{"compound": "wurtsalt ZnZrN2", "system": "temperature: 300, grain: 20, mass of: N, mass: 4.0", "method": "Boltzmann equation in r2SCAN, with N's mass set to 4", "share of the lattice thermal conductivity that is tunnelling between modes at 300 K by the Boltzmann equation in r2SCAN, with one element's mass changed [%]": 2.00, "share of the heat-carrying phonons' scattering that is by four-phonon collisions at 300 K by the Boltzmann equation in r2SCAN, with one element's mass changed [%]": 9.0, "free path beyond which half of the heat is carried at 300 K by the Boltzmann equation in r2SCAN, with one element's mass changed [nm]": 24.7, "lattice thermal conductivity along a at 300 K by the Boltzmann equation in r2SCAN, with one element's mass changed [W/(m K)]": 10.50, "lattice thermal conductivity along b at 300 K by the Boltzmann equation in r2SCAN, with one element's mass changed [W/(m K)]": 10.50, "lattice thermal conductivity along c at 300 K by the Boltzmann equation in r2SCAN, with one element's mass changed [W/(m K)]": 8.77}
{"compound": "Ag2CdGeTe4", "space_group": "I-4", "system": "temperature: 300, grain: 20, mass of: Ag, mass: 63.5", "method": "Boltzmann equation in r2SCAN+rVV10, with Ag's mass set to 63.5", "share of the lattice thermal conductivity that is tunnelling between modes at 300 K by the Boltzmann equation in r2SCAN, with one element's mass changed [%]": 11.54, "share of the heat-carrying phonons' scattering that is by four-phonon collisions at 300 K by the Boltzmann equation in r2SCAN, with one element's mass changed [%]": 28.8, "free path beyond which half of the heat is carried at 300 K by the Boltzmann equation in r2SCAN, with one element's mass changed [nm]": 21.2, "lattice thermal conductivity along a at 300 K by the Boltzmann equation in r2SCAN, with one element's mass changed [W/(m K)]": 0.98, "lattice thermal conductivity along b at 300 K by the Boltzmann equation in r2SCAN, with one element's mass changed [W/(m K)]": 0.98, "lattice thermal conductivity along c at 300 K by the Boltzmann equation in r2SCAN, with one element's mass changed [W/(m K)]": 0.95}
{"compound": "Cu2BeSiTe4", "space_group": "I-42m", "system": "temperature: 300, mass of: Be, mass: 65.4", "method": "Boltzmann equation in r2SCAN, with Be's mass set to 65.4", "share of the lattice thermal conductivity that is tunnelling between modes at 300 K by the Boltzmann equation in r2SCAN, with one element's mass changed [%]": 0.85, "share of the heat-carrying phonons' scattering that is by four-phonon collisions at 300 K by the Boltzmann equation in r2SCAN, with one element's mass changed [%]": 12.9, "free path beyond which half of the heat is carried at 300 K by the Boltzmann equation in r2SCAN, with one element's mass changed [nm]": 119.5, "lattice thermal conductivity along a at 300 K by the Boltzmann equation in r2SCAN, with one element's mass changed [W/(m K)]": 12.11, "lattice thermal conductivity along b at 300 K by the Boltzmann equation in r2SCAN, with one element's mass changed [W/(m K)]": 12.11, "lattice thermal conductivity along c at 300 K by the Boltzmann equation in r2SCAN, with one element's mass changed [W/(m K)]": 9.02}
{"compound": "ordered Mg0.8Zn0.2O", "space_group": "C2/m", "system": "temperature: 300, mass of: Zn, mass: 24.3", "method": "Boltzmann equation in r2SCAN, with Zn's mass set to 24.3", "share of the lattice thermal conductivity that is tunnelling between modes at 300 K by the Boltzmann equation in r2SCAN, with one element's mass changed [%]": 3.47, "share of the heat-carrying phonons' scattering that is by four-phonon collisions at 300 K by the Boltzmann equation in r2SCAN, with one element's mass changed [%]": 9.8, "free path beyond which half of the heat is carried at 300 K by the Boltzmann equation in r2SCAN, with one element's mass changed [nm]": 40.8, "lattice thermal conductivity along a at 300 K by the Boltzmann equation in r2SCAN, with one element's mass changed [W/(m K)]": 29.48, "lattice thermal conductivity along b at 300 K by the Boltzmann equation in r2SCAN, with one element's mass changed [W/(m K)]": 34.24, "lattice thermal conductivity along c at 300 K by the Boltzmann equation in r2SCAN, with one element's mass changed [W/(m K)]": 27.95}